Simulation summary

formula & space group & case & method & remark & result & experiment \\
\hline
PtTe & R-3m & neutral Te interstitial, 28-atom cell & r²SCAN+rVV10 & - & maximum change in position of a host atom 2.236 angstrom & - \\
SnMg2SiN4 & I-4, No. 82 & (100) surface, 9.5-Å-thick slab & DFT-PBE & - & IP 5.33 eV & - \\
alpha-mercury sulfide & - & (10-10) surface, 11.9-Å-thick slab & SCAN & - & IP 6.17 eV & HgS (phase not stated): ionisation energy = 5.9 eV (photoelectric threshold) \\
PdTiZr2Si4 & Pm, No. 6 & Ge_Si (next to 2 Pd, 5 Si, 2 Ti and 3 Zr), 25% Ge doping & TPSS & - & density of states within about 0.4 eV of the Fermi energy 0.437 states/eV per atom & - \\
ordered Cd0.5Hg0.5S & Cm, No. 8 & Hg_i⁰, 32-atom supercell at -2.4% (10-10) epitaxial strain & rev-vdW-DF2 & - & calculated max. energy gap near E_F 0.619 eV; calculated HOMO-LUMO energy gap ΔE_HL 0.619 eV & - \\
orthorhombic tridymite (silica) & C2221, No. 20 & - & WC & - & calculated energy band gap 5.79 eV & SiO2 (quartz, P3121): band gap = 9.0 eV (approximate) \\
rubidium & P1, No. 1 & V_Rb⁰ (site 2 of 8), 24-atom supercell, referenced to the pure elements & DFT-PBE & - & defect formation enthalpy ΔH_f 0.21 eV & - \\
face-centered cubic gold & - & (110) surface, 7.2-Å-thick slab & DFT-PBEsol & - & surface energy σ 1.25 J m-2 & Au (Fm-3m): mean surface energy = 1.39 J/m² (polycrystal) \\
lead sulfite & - & two-dimensional (2D) nanosheet & MACE-MPA-0 (machine-learned potential) & - & enthalpy of formation -1.36 eV per atom & - \\
WMo6 & C2/m & (110) surface, 8.7 Å film & revPBE & - & density of states within about 0.2 eV of the Fermi energy 0.952 states/eV per atom & - \\
wurtzite lithium bromide & P63mc, No. 186 & (10-10) surface, 3.6-Å-thick slab & DFT-PBE & doubtful: it includes the strain energy of another functional's geometry & surface energy σ 0.13 J m-2 & - \\
CoNaCs2F6 & R-3m, No. 166 & - & PBE0 & - & calculated energy band gap 4.68 eV & - \\